Within DFT-PBE, the (110) ordered InTe0.5S0.5 surface (space group Pmn2_1) (film 7.8 angstroms in thickness) is found to have an ionization potential of 5.41 eV. Within PW91, V_{S}^0 in ordered CdS0.5Se0.5 (space group P-4m2) (referenced to the elemental phases, 32 atoms per supercell, biaxial ε∥ = +3% in (001)) (remark: doubtful: it includes the strain energy of another functional's geometry) is found to have a formation energy of 2.31 eV. A neutral Sn vacancy in Sn3Ge3N8 (space group R-3m) (28-atom cell) was studied in mBJ, where its net spin moment of the cell equals 4 μB and its largest spin moment on one atom equals 0.589 μB. Within DFT-PBEsol, a (100) film of Mg4ZnO5 (about 13 Å thick ({211} on the underlying cubic axes), with Ca for the outermost Mg) is found to have an electron affinity of 2.39 eV. Se_{Ga}^0 (next to 1 Ga and 3 Se) in ordered GaSe0.5S0.5 (space group P6_3mc) (32-atom supercell at -1.5% (0001) epitaxial strain) was studied in DFT-r2SCAN (remark: doubtful), where its net spin moment of the cell equals 0.045 μB and its largest spin moment on one atom equals 0.006 μB. Within DFT (LDA), Ni_{Pd} in face-centered cubic Pd (site fraction 1/27) (remark: doubtful) is found to have a density of states within about 0.4 eV of the Fermi level of 1.613 states/eV per atom. the (11-20) AlGa2As3 surface (space group P3m1) (film 10.2 angstroms in thickness) was studied in PBE+D3(BJ), where its electron affinity equals 4.22 eV. the (100) β-Ga2O3 surface (film 18.2 angstroms in thickness) was studied in RPBE, where its ionization potential equals 6.87 eV. scheelite ZrGeO4 was studied in DFT-PBEsol, where its mean electronic relative permittivity equals 4.943, its long-wavelength refractive index (mean over directions) equals 2.223 and its birefringence (extraordinary less ordinary index) equals -0.061. Al3Cu2Ir (space group Cmmm) was studied in PET-MAD-S 1.6 (machine-learned potential), where its volume equals 13.1 Å³ per atom. Within SevenNet-0 (machine-learned potential), the (010) SnSi3CGe3 surface (space group Cm) (film 5.8 angstroms in thickness) is found to have a surface energy of 0.62 J/m². Within DFT-PBEsol, a neutral Se-on-Pb antisite in rock-salt PbSe (space group Fm-3m) (32-atom cell) is found to have a largest spin moment on one atom of 0.000 μB.